aqueous cleavage of the Si-H bond of Si(NH2)3-H (a cluster model of hydrogen-rich nitride or polysilazane) by water, in neat water with 3 additional explicit waters, associative route; DLPNO-CCSD(T)/CBS//B3LYP-D4 plus ωB97M-V/SMD solvation (remark: this method missed its lab check; the change with temperature is unreliable; probably overstates the barrier, as another protonated group would leave first); log10 of the Eyring rate constant per bond (s⁻¹) in pure water at 80 °C -1.8; log10 of the Eyring rate constant per bond (s⁻¹) in pure water at 160 °C 0.5
H3PO4-aided B-O hydrolysis step in the aqueous etching of borosilicate glass (cluster model B(OH)F-OSi(OH)3), explicit solvation by 3 further H2O, 1 mol dm⁻³ etchant, by an associative mechanism; ωB97M-V/C-PCM//B3LYP-D4 (remark: this method missed its lab check; the change with temperature is unreliable); lg(k/s⁻¹) per bond from Eyring theory at 80 °C and c(etchant) = 1 mol/L 2.9; lg(k/s⁻¹) per bond from Eyring theory at 160 °C and c(etchant) = 1 mol/L 2.5
hydrolysis of the Si–F bond of SiH3-F in water, in neat water with 3 additional explicit waters, associative route; PBE0-D3(BJ)/SMD//B3LYP-D4 (remark: this method missed its lab check; the change with temperature is unreliable); log10 of the Eyring rate constant per bond (s⁻¹) in pure water at 80 °C 3.3; log10 of the Eyring rate constant per bond (s⁻¹) in pure water at 160 °C 3.7
aqueous cleavage of the Si-H bond of Si(SiH3)(CH3)(OH)-H (a cluster model of silicon with carbon) by water, in neat water with 3 additional explicit waters, associative route; DLPNO-CCSD(T)/CBS//B3LYP-D4 plus ωB97M-V/SMD solvation (remark: this method missed its lab check; the change with temperature is unreliable); log10 of the Eyring rate constant per bond (s⁻¹) in pure water at 80 °C -8.4; log10 of the Eyring rate constant per bond (s⁻¹) in pure water at 160 °C -6.1